Compound	Case	Functional	Bond length d_Si–H in the product for the bond formed in the reaction [Å]
slab of Si(110) whose top-layer atoms are each capped with one H	etch step (*Si)(*SiH)SiH2 + H(g) → (*Si)SiH3 + *SiH• (H• breaking the Si-Si chain bond; once the site has reacted with 1 H2), periodic slab with a lateral area of 1.25 nm²	r2SCAN+rVV10	1.48